tetragonal HfSiSe (hafnium silicon selenide) (#129) by r2SCAN => lattice parameter along the a axis 3.605 Å, cell parameter along the c axis 8.332 Å, calculated density 8.759 g/cc, average nearest-neighbor distance 2.679 Å, distance from silicon to the closest atom in its first coordination shell 2.549 Å, longest Si bond length in the first coordination shell 2.775 Å; vs lab value: a = 3.63, c = 8.32 Å (tetragonal), density = 8.65 g/cm³ (tetragonal, X-ray density)
Ca3BiO6 (R-3) by OFR2 => volume 14.6 Å3/atom